Computed values

Co2YLa(010) surface in Amm2, 10.0 Å film | optB86b-vdW (remark: doubtful: it includes the strain energy of another functional's geometry) | surface energy: 1.53 J/m²
Nb3TeI7 in P3m1, two-dimensional crystal, 1 layer | rVV10 | cleavage energy: 0.37 J/m²
Mg3GaAlN4 in Cc, Co substituting for Al, 1 in 4 | Hartree-Fock | net spin moment of the cell: 4 μB | largest spin moment on one atom: 3.455 μB
Cu7Pt5(010) surface in C2/m, 4.0 Å film | DFT (PBEsol) | density of states within about 0.2 eV of the Fermi level: 0.977 states/eV per atom
Ga3As2Sb in P-4m2, P_Sb center, 1 in 4 | MS1 | theoretical widest gap near the Fermi level: 0.413 eV | theoretical gap between filled and empty levels: 0.413 eV
AlNiRuNb(110) surface in F-43m, 10.7 Å film | BLYP | density of states within about 0.2 eV of the Fermi level: 0.917 states/eV per atom
Sn3As2S6 in P-3 | DFT (PBEsol) | formation energy: -0.28 eV per atom
Rh2MnSc in Fm-3m | DFT (r2SCAN) | volume: 15.2 Å³ per atom
Fe3Al in Fm-3m, Pd substituting for Al, 1 in 8 | PBEsol+DMFT | largest lasting moment of a d shell in the paramagnet: 2.197 μB | largest instantaneous moment of a d shell: 2.536 μB
SnNi4GeS8 in F-43m | DFT (LDA) | density of states within about 0.4 eV of the Fermi level: 0.651 states/eV per atom | shear modulus (Hill average): 15.34 GPa | Young's modulus (Hill average): 43.89 GPa | energy of mixing from Ni2GeS4 and Ni2SnS4 in the Fd-3m structure: 6.509 meV/atom | Poisson's ratio (Hill average): 0.430
TaMoN2 in P2 | DFT (PBEsol) | density of states within about 0.4 eV of the Fermi level: 0.384 states/eV per atom | shear modulus (Hill average): 203.3 GPa | Young's modulus (Hill average): 514.8 GPa | Poisson's ratio (Hill average): 0.266 | longitudinal speed of sound in a polycrystal: 7.191 km/s | transverse speed of sound in a polycrystal: 4.062 km/s
1T-ZrTe2 in P-3m1, Sb substituting for Zr, 1 in 9 | r²SCAN+rVV10 (remark: doubtful: it includes the strain energy of another functional's geometry) | substitution energy: 3.26 eV